{"compound": "orthorhombic TiNbSi2", "space_group": "Immm, no. 71", "system": "+1% biaxial strain in the (001) plane", "method": "GGA-PBE", "near-Fermi-level density of states (DOS, window half-width ≈ 0.2 eV) [states/eV per atom]": 0.479, "mean Fermi speed [10⁵ m/s]": 5.340, "E(ε) − E(0) [meV/atom]": 1.697, "mean in-plane stress (negative in compression) [GPa]": 1.764}
{"compound": "TiSSe", "system": "2D form", "method": "GGA-PBE", "near-Fermi-level density of states (DOS, window half-width ≈ 0.2 eV) [states/eV per atom]": 0.231}
{"compound": "tetragonal HfTaGe2", "space_group": "P4/mmm, no. 123", "method": "r²SCAN", "near-Fermi-level density of states (DOS, window half-width ≈ 0.2 eV) [states/eV per atom]": 0.476, "mean Fermi speed [10⁵ m/s]": 5.348, "isotropic shear modulus μ (Hill approximation) [GPa]": 70.05, "Young's modulus (Voigt–Reuss–Hill average) [GPa]": 180.7, "C11 [GPa]": 231.3, "C12 [GPa]": 150.3}
{"compound": "orthorhombic Ti3Mo3Si4", "space_group": "Amm2, no. 38", "method": "GGA-PBEsol", "near-Fermi-level density of states (DOS, window half-width ≈ 0.2 eV) [states/eV per atom]": 0.753}
{"compound": "AsFeO2S", "space_group": "Pmm2", "method": "optB88-vdW", "near-Fermi-level density of states (DOS, window half-width ≈ 0.2 eV) [states/eV per atom]": 0.379, "degree of spin polarisation around EF [%]": 33.19, "maximum spin magnetic moment on a single atom [Bohr magnetons]": 2.239}
{"compound": "trigonal HgTlAsCl", "space_group": "P3m1, no. 156", "system": "at 2 GPa", "method": "optB88-vdW", "remark": "doubtful", "near-Fermi-level density of states (DOS, window half-width ≈ 0.2 eV) [states/eV per atom]": 0.201, "mean Fermi speed [10⁵ m/s]": 8.217}
{"compound": "orthorhombic Ru3Co", "space_group": "Pmm2, no. 25", "system": "on the lattice of Ru3Rh", "method": "GGA-PBEsol", "near-Fermi-level density of states (DOS, window half-width ≈ 0.2 eV) [states/eV per atom]": 1.081, "mean Fermi speed [10⁵ m/s]": 3.671, "degree of spin polarisation around EF [%]": 0.77, "maximum spin magnetic moment on a single atom [Bohr magnetons]": 0.677}
{"compound": "trigonal InGaSbAs3", "space_group": "P3m1, no. 156", "system": "on the lattice of InGaAlAs3", "method": "PBE+D3", "near-Fermi-level density of states (DOS, window half-width ≈ 0.2 eV) [states/eV per atom]": 0.473}
{"compound": "cubic Ti", "space_group": "Fm-3m, no. 225", "expt.": "Ti (P63/mmc): Young's modulus 110 GPa (approximate); Ti (phase not stated): shear modulus 44 GPa (listed as C44 of isotropic polycrystal)", "method": "GGA-PBE", "near-Fermi-level density of states (DOS, window half-width ≈ 0.2 eV) [states/eV per atom]": 1.718, "mean Fermi speed [10⁵ m/s]": 3.392, "isotropic shear modulus μ (Hill approximation) [GPa]": 37.71, "Young's modulus (Voigt–Reuss–Hill average) [GPa]": 101.3, "C11 [GPa]": 133.3, "C12 [GPa]": 94.81}
{"compound": "Rh3Si2", "space_group": "P-3m1", "system": "+1.5% biaxial strain in the (10-10) plane", "method": "GGA-PBE", "near-Fermi-level density of states (DOS, window half-width ≈ 0.2 eV) [states/eV per atom]": 0.254}
{"compound": "Cr4GaAlC2", "space_group": "P-6m2", "method": "GGA-PBEsol", "near-Fermi-level density of states (DOS, window half-width ≈ 0.2 eV) [states/eV per atom]": 0.845}
{"compound": "cubic Nb3Ge", "space_group": "Pm-3m, no. 221", "method": "LDA", "near-Fermi-level density of states (DOS, window half-width ≈ 0.2 eV) [states/eV per atom]": 0.867}
{"compound": "NbZrC2", "space_group": "P4/mmm", "method": "LDA", "near-Fermi-level density of states (DOS, window half-width ≈ 0.2 eV) [states/eV per atom]": 0.306}
{"compound": "orthorhombic Ti3Al5", "space_group": "Pmmm, no. 47", "system": "+1.5% biaxial strain in the (001) plane", "method": "GGA-PBE", "near-Fermi-level density of states (DOS, window half-width ≈ 0.2 eV) [states/eV per atom]": 0.604, "E(ε) − E(0) [meV/atom]": 4.330, "mean in-plane stress (negative in compression) [GPa]": 2.958}
{"compound": "tetragonal ordered Hf0.5Ti0.5N", "space_group": "P4/mmm, no. 123", "method": "GGA-PBEsol", "near-Fermi-level density of states (DOS, window half-width ≈ 0.2 eV) [states/eV per atom]": 0.417, "mean Fermi speed [10⁵ m/s]": 7.247}
{"compound": "FeB-type TiSi", "method": "GGA-PBE", "near-Fermi-level density of states (DOS, window half-width ≈ 0.2 eV) [states/eV per atom]": 0.297}